Calculated properties

scalar-relativistic MP2 predicts that the Na–Sc pair (neutral atoms, isolated) (zero of energy at infinitely separated atoms, lowest electronic state obtained) (remark: not checked against measurements) has an interaction energy at a separation of 1.5 Å of 9.698 eV, an interaction energy at a separation of 1.6 Å of 6.961 eV, an interaction energy at a separation of 1.8 Å of 3.918 eV, an interaction energy at a separation of 2 Å of 2.425 eV, an interaction energy at a separation of 2.2 Å of 1.606 eV and an interaction energy at a separation of 2.4 Å of 1.139 eV. DFT-r2SCAN predicts that an O atom (bonded to 3 Ga; 3.14 Å from the defect) at an O vacancy holding one H (charge -1; as H on metal; the missing O was bonded to 2 In and 1 Zn; nearest metals In at 1.8 Å, In at 1.8 Å, Zn at 2.0 Å, Ga at 3.0 Å and Ga at 3.4 Å) in amorphous InGaZnO4 (cooled at 3 K/ps) (remark: not checked against measurements; a learned potential made the glass; metals trap two of the electrons, and in HSE06 such forms are almost never as stable as charge +1; without the cell's charged background, about 0.2 eV higher per unit of positive charge; with the core hole its sign may differ) has an initial-state O 1s core-level binding energy shift relative to the O average in the defect-free film of 1.10 eV and an O 1s BE shift (initial state only, same atom, defective minus pristine) of 0.11 eV. PBE0-D3(BJ)//ωB97X-D3(BJ) gives Br⁻ formation via the gas-phase ion-pair process HfBr + e → Br⁻ + Hf⁺ + e (remark: not checked against measurements; includes a large, rough spin-orbit shift; an atom's spin-orbit lowering may be too small) a thermochemical reaction threshold ΔE(0 K) of 7.65 eV. scalar-relativistic r2SCAN predicts that the Mg–Zr pair (neutral atoms, isolated) (spin-polarized (unrestricted), lowest state found) has a net number of unpaired electrons at 1.1 Å of 4, a net number of unpaired electrons at 1.2 Å of 4, a net number of unpaired electrons at 1.6 Å of 0.00, a net number of unpaired electrons at 2.2 Å of 4, a net number of unpaired electrons at 2.4 Å of 4 and a net number of unpaired electrons at 2.6 Å of 4. DFT-r2SCAN predicts that InAs (F-43m) with B on 6.25% of the In sites (1.1×10²¹ cm⁻³) (periodic array of neutral dopants, at the undoped r2SCAN+rVV10 lattice, no spin-orbit coupling) (remark: the same calculation in HSE06 missed its lab check; the doped cell's gap is inverted; the doped cell is a semimetal) has a theoretical shift in bandgap energy from the undoped to the doped crystal (host-like band edges) of -0.190 eV. RPBE on rescaled rev-vdW-DF2 geometries predicts that As_Al in RuAl(100) (Al termination, depth 5.8 Å) (remark: the same calculation in rev-vdW-DF2 missed its lab check on pure metals) has a substitution energy E_sub with AsH₃ gas minus 3/2 H₂ as the As reservoir and solid Al as the Al reservoir of 0.31 eV. LAK + defect scattering theory gives a chlorine substitutional on aluminum in zirconium trialuminide [#139] (Al site (4c) in the ZrAl3-type structure) (remark: not checked against measurements) an average residual resistivity per at.% over crystal directions, dilute limit of 34.7 μΩ cm per at.%. DFT (LDA) predicts that gadolinium–gallium co-doped tetragonal ZrO₂ (P42/nmc), on 6.25% and 6.25% of cation sites respectively, with 3.12% of O sites vacant as compensation (unstressed, disorder represented by a single Zr₂₈Gd₂Ga₂O₆₂ quasirandom cell) (remark: not checked against measurements) has a minimum pseudocubic lattice parameter of 5.042 Å, an intermediate edge length of the pseudocubic cell of 5.077 Å and a long-axis lattice parameter of the pseudocubic cell of 5.077 Å. r2SCAN+rVV10 gives dimethylaminosilane (DMAS) adsorbed on a bare Ti(0001) slab (coverage 0.84 per nm², reacted: split into SiC2H6N (on Ti) and 3 × H (on Ti), 3 Si-H bonds opened) (remark: this method missed its lab check; the slab's magnetism is unchecked; the slab's magnetism is probably much exaggerated) a reactive adsorption energy relative to the gas-phase molecule (negative = exothermic) of -4.88 eV. transition-state theory on r2SCAN+rVV10 gives the reaction Hf(NMe2)4 → HfC8H24N4(H)* (in which the surface's O-H bond parts, with what it took from the surface in brackets; Hf(NMe2)4 = tetrakis(dimethylamido)hafnium) at a full inhibitor layer of 3-hexyne (bound by hexyne + H* → C6H11*; 2.5 per nm²), less one molecule per cell, on amorphous HfO₂ with 6.7×10¹⁴ OH/cm² (surface cell area 1.19 nm², p = 10 Pa) (remark: not checked against measurements; an unconfirmed saddle; one patch of a glass that a learned potential made; the product can fall back, so it assumes a further step that takes 1 s; with estimated vibrations) a log10(r_net / s⁻¹) per site at 150 °C, competing reactions neglected of -2.7, a log10(r_net / s⁻¹) per site at 250 °C, competing reactions neglected of -6.2 and a log10(r_net / s⁻¹) per site at 350 °C, competing reactions neglected of -8.5. r2SCAN+rVV10 gives gallium–scandium co-doped tetragonal ZrO₂ (P42/nmc), on 3.12% and 3.12% of cation sites respectively, with 1.56% of O sites vacant as compensation (unstressed, disorder represented by a single Zr₃₀GaScO₆₃ quasirandom cell) (remark: this method missed its lab check) an average clamped static dielectric constant of 42.5, a lowest eigenvalue of the clamped static dielectric tensor of 19.7, a middle eigenvalue of the static dielectric tensor at fixed strain of 50.7 and a largest principal low-frequency dielectric constant, clamped (fixed strain) of 57.1. rev-vdW-DF2 predicts that bromine incorporated at one Si lattice site 2.5 Å beneath the Si-terminated (112) surface of WSi₂ (tetragonal) (remark: this method missed its lab check on pure metals; metastable, as a structure with a displaced host atom lies lower) has an E_sub (Br from HBr(g) − ½H₂(g), Si to Si(s)) of 3.69 eV and a segregation energy relative to the equivalent site 4.4 Å below the surface (negative if this site is favored) of -0.17 eV. ωB97M-V//ωB97X-D3(BJ) gives the gas-phase dissociation Sn(CH2Ph)Cl3⁻ → SnCl3⁻ + CH2Ph (remark: not checked against measurements) a ΔE of dissociation at 0 K of 0.24 eV. DD-r2SCAN predicts that a silver interstitial (Agᵢ) in α-quartz SiO₂ (μ_tot(q = 0) = 1 μB, μ_tot(q = -1) = 0 μB, q = -1 in a metastable atomic configuration) (remark: one charge is never the lowest (negative U)) has a mass-weighted atomic displacement between the relaxed 0 and -1 charge states of 2.95 amu^½ Å and a largest single-atom relaxation between charge states 0 and -1 of 0.27 Å. PBEsol ΔSCF on r2SCAN+rVV10 geometries gives a C atom (in C9H17N2Zr; bonded to H, 2 C and Zr; one of 5 alike) of the adsorbed product of the step N-H* + ZrCp(NMe2)3 → N-Zr(C5H5)(NMe2)2* + HNMe2 on β-Si₃N₄ (0001) facet functionalized with NH₂ at 6.0/nm² and NH at 6.0/nm² (surface coverage 0.67 nm⁻²) (remark: not checked against measurements; the product may have lower forms) a core-level C 1s binding-energy shift (relative to C bonded to H, 2 C and Zr in gaseous ZrCp(NMe2)3) of -0.90 eV. PBEsol + Boltzmann transport with a constant mean free path gives Ti₂Cd [#139] (r2SCAN-optimized geometry) (remark: not checked against measurements) a three-axis average of the transverse orbital MR at a field-mean free path product of 100 T nm of 1.4 %, a three-axis average of the transverse orbital MR at a field-mean free path product of 1000 T nm of 52 %, a longitudinal Lorentz-force magnetoresistance Δρ/ρ_0 (three-axis mean, B × mean free path = 100 T nm) of 0.55 % and a longitudinal Lorentz-force magnetoresistance Δρ/ρ_0 (three-axis mean, B × mean free path = 1000 T nm) of 17 %. ωB97M-V//ωB97X-D3(BJ) gives the gas-phase dissociative electron attachment e⁻ + NbO2F → NbOF + O⁻ (remark: not checked against measurements) a thermochemical reaction threshold ΔE(0 K) of 5.21 eV. RPA@PBEsol//rev-vdW-DF2 gives alpha-MoSi₂ (remark: not checked against measurements) a formation energy per atom of -0.5 eV atom⁻¹. When it is measured, the formation enthalpy is -131.8 kJ/mol (tetragonal, 298 K). RPBE//r2SCAN+rVV10 gives the reaction nPrCOOH → C4H7O2* + H* (by O-H scission; nPrCOOH = butanoic acid) on bare Cu(111) (0.88 nm² cell) (remark: not checked against measurements) a reaction energy with the products still adsorbed and the surface annealed, referenced to the separated reactants of 0.23 eV. ωB97M-V/SMD//B3LYP-D4 with no outer waters predicts that aqueous C6H9N3O2 (singlet, protonated at amine N and ring N; ligand, in any protonation state: L-histidinate) has an IAO partial charge of the most negatively charged donor atom of -0.76 e and a highest IAO charge on any H atom of 0.378 e. rev-vdW-DF2 predicts that the reaction CoCp(CO)2* → Co(cyclo[CCHCHCHCH])(CO)2* + H* on Si-terminated CoSi2(111) precovered with 16.1 Si per nm² (cell cross-section 1.49 nm^2) (remark: the barrier may be too high, as the path starts above the reactants' lowest state; the barrier may be too low, as DFT didn't follow the whole path) has a C-H bond length in the transition state (breaking bond) of 1.60 Å, an absolute value of the transition-state imaginary frequency, frozen slab of 656 cm^-1, a total net Bader charge of the adsorbed species in the TS geometry of -0.87 e and a ZPVE correction to the forward barrier height of -0.19 eV. DFT (LDA) predicts that Mg-doped tetragonal (P42/nmc) Hf₀.₅Zr₀.₅O₂ with Mg on 6.25% of cation sites and compensating vacancies on 3.12% of O sites (in-plane cell vectors of the polar phase's (111) plane scaled by 0% biaxial strain, own orientation of lowest energy, one special quasi-random Hf₁₅Zr₁₅Mg₂O₆₂ cell) (remark: not checked against measurements; the tetragonal cell is distorted, and is tetragonal only on average) has a mean electronic dielectric constant of 5.21. PBE0-D3(BJ) predicts that gaseous [LaI3]2 has a dipole moment μ of 3.72 D, a HOMO energy level of -7.33 eV, a theoretical energy difference between the LUMO and the HOMO of 4.23 eV, a zero-point vibrational correction of 9.1 kJ/mol, a S°_298 of 617 J/(mol K) and an ω of the strongest IR band (harmonic) of 173 cm^-1. DFT-PBEsol gives Ge-substituted Pca2₁ Hf₀.₅Zr₀.₅O₂, 6.25% of cation sites ((001) film, biaxial strain ε = +1%, one quasi-random cation arrangement in a Hf₁₅Zr₁₅Ge₂O₆₄ cell) (remark: not checked against measurements) a theoretical energy band gap (counting any defect levels) of 3.8 eV.